Within PET-MAD (a learned potential), Pb hopping in a-SiO$_2$ (path Ge–O–Sn, Ge and Sn co-substituted for Si⁴⁺, model A, across 18, θ(Si–O–Si) = 132°) is found to have a formation energy (reference: atom in c-Si) of -0.523 eV and a ΔE of the hop of -1.01 eV.
Within HSE, the As atom jumping along Si(0)–Si(III)–O in Si(111)/SiO$_2$ interface model A (entry 13, d(Si–Si) = 2.34 Å, ∠Si–O–Si = 133°) at strain ε = -7.0% and charge q = -1 is found to have a defect formation energy relative to the atom in c-Si and an equally charged host of 1.44 eV and a ΔE of the hop of 3.14 eV.
Within PET-MAD (a learned potential), a (10-12) grain boundary in Ru with O at interstitial site 1, in a 2-fold supercell is found to have a ΔE$_{seg}$ per defect of -0.543 eV and a GB excess volume of 0.260 Å.
Within r²SCAN, a Ru (10-13) grain boundary with interstitial C at site 1 and substitutional S at the loose site is found to have a ΔE$_{seg}$ per defect of -1.19 eV, a grain boundary energy of -0.917 J/m², a GB excess volume of 1.10 Å and an area-specific resistance of 0.7523 fΩ m².
O on Re(0001) under +2% strain was studied in HSE06 (our DFT code), where its adsorption energy ΔE_O at θ = 1/4 ML equals -3.93 eV, its differential O adsorption energy from 1/4 to 1/2 ML equals -3.90 eV and its adsorbate-induced work function change at 1/4 ML equals 0.08 eV.
Within BEEF-vdW (Quantum ESPRESSO), oxygen on +7%-strained Cd_ML/Ir(111) is found to have an adsorption energy ΔE_O at θ = 1/4 ML of -0.868 eV, a differential O adsorption energy from 1/4 to 1/2 ML of -0.326 eV, an adsorption energy of oxygen on increasing the coverage from 1/2 to 1 ML of 1.21 eV, an adsorbate-induced work function change at 1/4 ML of 1.3 eV and a wavenumber of the perpendicular mode of adsorbed O at 1/4 ML of 389 cm-1.
Sb replacing Si in atomic plane 1 of the interface between amorphous Ti$_{0.50}$Si$_{0.50}$ and Si (site 5, coordinated to 1 Ti and 4 Si, wide sample 6) was studied in HSE06 with spin–orbit coupling, where its bulk-to-site segregation energy equals -0.589 eV and its electron Schottky barrier shift Δφ$_{Bn}$ equals -0.0711 eV.
a-Ti$_{0.50}$Si$_{0.50}$/Si (contact sample 14, dopant: B_Si, plane 4, site 1, NN: 4 Si) was studied in PET-MAD (a learned potential, unrelaxed), where its bulk-to-site segregation energy equals -0.104 eV.
substitutional B on Si site 1 (1 Ge and 3 Si neighbors) in layer 2 of the a-Ti$_{0.50}$(Si,Ge)0.50/Si$_{0.5}$Ge$_{0.5}$ interface (sample 13) was studied in r²SCAN, where its change in volume relative to the undoped structure equals -11.4 Å3, its remaining energy difference once the dopant is removed equals 0.00046 eV and its unrecovered volume change after removing the dopant (magnitude) equals 0.13 Å3.
the (CH$_2$)_O→Si⁴⁺→(NH)_O hop of Si at the Si(001)–SiO$_2$ interface (model A, around no. 19, θ(Si–O–Si) = 144°, 155°) was studied in r2SCAN (CP2K, on a learned potential's structure), where its formation energy (reference: atom in c-Si) equals 3.14 eV and its ΔE of the hop equals 0.264 eV.
a Σ5(310) grain boundary in Cu with S at interstitial site 1 and O at interstitial site 3 was studied in PET-MAD (a learned potential), where its ΔE$_{seg}$ per defect equals -1.11 eV, its grain boundary energy equals -0.81 J/m² and its GB excess volume equals 1.37 Å.
Within r2SCAN (VASP, relaxed), Ga substituting for Ge in the film of an amorphous Ti$_{0.50}$(Si,Ge)0.50 contact on Si$_{0.5}$Ge$_{0.5}$ (site 1, 5 Ti and 1 Ge neighbors, sample 13) is found to have a bulk-to-site segregation energy of -0.609 eV, an electron Schottky barrier shift Δφ$_{Bn}$ of -0.0954 eV and a change in volume relative to the undoped structure of -1.95 Å3.
the lead diffusion hop along Si⁰–Si¹⁺–O in SiO$_2$/Si(110) interface model C (entry 45, d(Si–Si) = 2.39 Å, ∠Si–O–Si = 141°) at ε = +5.0% was studied in PET-MAD (a learned potential), where its formation energy (reference: atom in c-Si) equals 1.97 eV and its ΔE of the hop equals -1.53 eV.
Within r²SCAN, a 5× Cu Σ5(210) grain-boundary supercell with S inserted interstitially at site 1 is found to have a ΔE$_{seg}$ per defect of -0.95 eV, a GB excess volume of 0.517 Å and an area-specific resistance of 0.3201 fΩ m².
Within LDA (CP2K, on a learned potential's structure), a Σ17(410) Cu GB (variant 2) with one Cu vacancy at the site of large atomic volume is found to have an area-specific resistance of 0.1251 fΩ m².
P for Si in plane 3 (site 1, with 2 Ge and 2 Si as neighbours) at a contact of amorphous Ti0.50(Si,Ge)0.50 on Si0.5Ge0.5, sample 9 was studied in r2SCAN (VASP, relaxed), where its bulk-to-site segregation energy equals -0.238 eV, its electron Schottky barrier shift Δφ$_{Bn}$ equals -0.370 eV and its change in volume relative to the undoped structure equals 6.61 Å3.
Within OrbMol (a learned potential, on PBE0 structures), CF3COF leaving (H3C)3Si-OCF2CF3 is found to have an activation energy barrier of 1.525 eV and an energy of reaction (Δ$_r$E) of 0.074 eV.
Si hopping along Si¹⁺-O-C(for Si⁴⁺) at a Si(110)/SiO2 interface, model A (across 8: Si-O-Si 135°) at -0.1% strain was studied in PET-MAD (a learned potential), where its ΔE of the hop equals -1.90 eV and its activation energy for migration equals 0.0430 eV.
a grain boundary on the (31-40) plane in Ru was studied in LDA (SIESTA, on a learned potential's structure, single-ζ), where its area-specific resistance equals 0.6703 fΩ m².
Within HSE06 (CP2K, on relaxed structures), carbon migration via the Si³⁺–Ge–O path, with Ge substituted for one Si³⁺, in a-SiO$_2$ with an O vacancy (entry 6, d(Si–Si) = 2.32 Å, ∠Si–O–Si = 155°) at a strain of -1.0% is found to have a ΔE of the hop of 0.397 eV and an activation energy for migration of 1.33 eV.
O on Hf(0001) under +1.5% strain was studied in the mean of r2SCAN and BEEF-vdW, where its adsorption energy ΔE_O at θ = 1/4 ML equals -6.28 eV, its wavenumber of the perpendicular mode of adsorbed O at 1/4 ML equals 426 cm-1 and its E(swapped) − E(unswapped) for the top two layers under oxygen equals 0.00 eV/atom.
a Σ11(113) grain boundary in copper, modeled in a 5-fold cell with carbon in interstice 1 and host atoms replaced by carbon at the large-volume site and sulfur at the small-volume site was studied in r²SCAN, where its ΔE$_{seg}$ per defect equals -0.757 eV, its grain boundary energy equals -0.33 J/m², its GB excess volume equals 0.742 Å and its area-specific resistance equals 0.6876 fΩ m².
an amorphous Ti$_{0.62}$Si$_{0.38}$ contact on Si (sample 2) with Sn in place of the Si atom at site 10 in the film (adjacent to 8 Ti and 1 Si) was studied in r2SCAN (VASP, relaxed, spin orbit: False), where its bulk-to-site segregation energy equals 0.836 eV, its electron Schottky barrier shift Δφ$_{Bn}$ equals -0.00239 eV and its change in volume relative to the undoped structure equals 5.52 Å3.
Within PET-MAD (a learned potential), O on Be(0001) under +6.5% strain is found to have an adsorption energy ΔE_O at θ = 1/4 ML of -5.09 eV, a differential O adsorption energy from 1/4 to 1/2 ML of -5.52 eV, an adsorption energy of oxygen on increasing the coverage from 1/2 to 1 ML of -5.89 eV and a wavenumber of the perpendicular mode of adsorbed O at 1/4 ML of 272 cm-1.
a Σ17(334) grain boundary in Mo with S for its tight atom was studied in PET-MAD (a learned potential), where its ΔE$_{seg}$ per defect equals -2.47 eV and its GB excess volume equals 0.481 Å.
the O-covered Re–Ir–Re(0001) surface was studied in r2SCAN (our DFT code), where its adsorption energy ΔE_O at θ = 1/4 ML equals -3.72 eV, its differential O adsorption energy from 1/4 to 1/2 ML equals -3.62 eV, its adsorbate-induced work function change at 1/4 ML equals -0.17 eV and its wavenumber of the perpendicular mode of adsorbed O at 1/4 ML equals 536 cm-1.
a Σ11(113) grain boundary in Ir with S for its roomy atom, in a 3-fold cell was studied in r²SCAN, where its ΔE$_{seg}$ per defect equals -0.706 eV and its GB excess volume equals 0.569 Å.
Within kinetic Monte Carlo on PET-MAD (a learned potential), O/W(110) after exposure to 10 L of O$_2$ at 450 K is found to have a θ$_O$ of 0.72 ML.
Within PET-MAD (a learned potential), a Σ9(114) grain boundary in W with Si in hole 1 is found to have a ΔE$_{seg}$ per defect of -1.51 eV and a GB excess volume of 0.814 Å.
oxygen on +3%-strained Be_ML/Ni(111) was studied in PET-MAD (a learned potential), where its adsorption energy ΔE_O at θ = 1/4 ML equals -5.87 eV, its differential O adsorption energy from 1/4 to 1/2 ML equals -5.98 eV, its adsorption energy of oxygen on increasing the coverage from 1/2 to 1 ML equals -5.94 eV and its wavenumber of the perpendicular mode of adsorbed O at 1/4 ML equals 483 cm-1.
O$_2$ on the oxygen-precovered (111) surface of platinum (1/2 monolayer, -2% strain) was studied in PET-MAD (a learned potential), where its ΔE‡(O$_2$ dissociation) equals 0.00 eV and its O$_2$ dissociative adsorption energy E$_{ads}$ equals -0.516 eV.
Within PET-MAD (a learned potential, grain ang: 16, relaxed ang: 12), a 3× W Σ5(310) grain-boundary supercell with B inserted interstitially at site 1 is found to have a ΔE$_{seg}$ per defect of -4.01 eV and a GB excess volume of 0.384 Å.